Computed values

Within DFT-HSE06, a (11-20) slab of Ga3AlAs3Sb [R3m] (10.2-Å-thick slab) is found to have a surface energy of 0.6 J/m2.
A (101) slab of RuNi4Al5 [P4/mmm] (11.4-Å-thick slab) was studied in DFT-r2SCAN, where its mean distance to the nearest neighbour equals 2.440 Å, its distance between the film's outermost nuclei equals 10.72 Å and its shortest distance between two atoms equals 2.352 Å.
Within DFT-PBEsol, a Mo substitutional on Nb (Mo_Nb) in GaNbO4 [I-4] (on 1 of 4 sublattice sites) is found to have a net spin moment of the cell of 1 μB.
Within DFT-r2SCAN, Ti6Ge2Si [P31m] is found to have a lattice constant a of 6.885 Å and a lattice constant c of 3.519 Å.
Within DFT (LDA), an In substitutional on Zn (In_Zn) (site 3 of 3) in Zn3S2Se [Cmc21] (16.7% In doping) (remark: doubtful) is found to have a net spin moment of the cell of 0.254 μB and a largest spin moment on one atom of 0.046 μB.
Neutral antisite Sb on the Ti sublattice (Sb_Ti) (13-fold site) in Ti6VSb2 [P-62m] (27-atom supercell, referenced to the pure elements) was studied in SevenNet-0 (machine-learned potential), where its defect formation energy equals 0.8 eV.
Within WC, a S substitutional on P (S_P) (site 2 of 2) in Ga3NP2 [R3] (on 1 of 8 sublattice sites) is found to have a theoretical gap between filled and empty levels of 0.000 eV.
A (001) slab of NaRhF6 [Fm-3m] (8.3-Å-thick slab) was studied in DFT-r2SCAN, where its surface energy equals 0.0 J/m2.
A neutral Al-site vacancy (V_Al) (site 2 of 3) in PtCuAl6 [Pmmm] (32-atom supercell, referenced to the pure elements) was studied in DFT-PBEsol, where its defect formation energy equals 1.2 eV.
A (100) slab of Nb6NiCu [I4/mmm] (4.6-Å-thick slab) was studied in DFT-r2SCAN (remark: doubtful), where its density of states within about 0.2 eV of the Fermi level equals 0.986 states/eV per atom.
Within DFT-r2SCAN, neutral antisite Cu on the Ag sublattice (Cu_Ag) in W2Ag2CuAl3 [P4mm] (32-atom supercell, referenced to the pure elements) is found to have a defect formation energy of -0.4 eV.
V3CoNi2 [P4/mmm] was studied in PET-OMat-S (machine-learned potential), where its elastic constant C44 equals 119.4 GPa, its Poisson's ratio (Hill average) equals 0.322, its longitudinal speed of sound in a polycrystal equals 6.308 km/s, its transverse speed of sound in a polycrystal equals 3.233 km/s and its elastic Debye temperature equals 473.6 K.
A neutral Zn vacancy (8-fold site) in Ca2Pt4Zn3Sn [P-4m2] (30-atom cell, from the pure elements) was studied in DFT-PBEsol, where its defect formation energy equals 1.2 eV.
A (100) slab of Rh8Pd [I4/mmm] (8.0-Å-thick slab) was studied in rVV10, where its density of states within about 0.2 eV of the Fermi level equals 1.770 states/eV per atom.
Within WC, a neutral Zn-site vacancy (V_Zn) (6-fold site) in Sr3Zn8Ga3 [C2/m] (28-atom supercell, referenced to the pure elements) (remark: doubtful: it includes the strain energy of another functional's geometry) is found to have a defect formation energy of 1.0 eV.
Within DFT-PBEsol, a (110) slab of Nb2Te [C2/m] (10.2-Å-thick slab) is found to have a surface energy of 1.5 J/m2.
A neutral Ge vacancy (next to 3 Ir) in Mg4IrPdGe2 [P-6m2] (32-atom cell, from the pure elements) was studied in DFT-r2SCAN (remark: doubtful), where its defect formation energy equals 2.5 eV.
Within DFT-PBEsol, a (110) slab of Mn2FeAs [F-43m] (6.0-Å-thick slab) (remark: doubtful) is found to have a mean distance to the nearest neighbour of 2.382 Å, a distance between the film's outermost nuclei of 4.295 Å and a shortest distance between two atoms of 2.324 Å.
Ca2MgRh2 [P4/mbm] was studied in DFT-HSE06 (remark: doubtful: it includes the strain energy of another functional's geometry), where its energy of formation equals -0.5 eV/atom.
Within PBEsol+DMFT, a (11-20) slab of Fe3Ga2 [R-3m] (8.1-Å-thick slab) is found to have a largest lasting moment of a d shell in the paramagnet of 2.131 μB and a largest instantaneous moment of a d shell of 2.524 μB.
Experiment gives undoped TaNO (P21/c) a band gap of 2.5 eV (approximate value). Within CAM-B3LYP, a Sb substitutional on N (Sb_N) in beta-TaNO [P21/c] (on 1 of 16 sublattice sites) (remark: doubtful: the cell isn't fully relaxed) is found to have a theoretical widest gap near the Fermi level of 4.388 eV and a theoretical gap between filled and empty levels of 4.388 eV.
Within WC, a (001) slab of Nb2Mo [I4/mmm] (19.4-Å-thick slab) is found to have a density of states within about 0.2 eV of the Fermi level of 1.022 states/eV per atom.
A (100)-cut slab of Mg2Zn2Al (~13 Å thick, indexed on the ordered crystal's axes, outermost Mg replaced by Pb) was studied in HISS (remark: doubtful), where its density of states within about 0.2 eV of the Fermi level equals 0.324 states/eV per atom.
Within TM, neutral antisite As on the Sb sublattice (As_Sb) (site 1 of 2) in Al6P3AsSb2 [Pm] (24-atom supercell, referenced to the pure elements) is found to have a defect formation energy of -0.8 eV.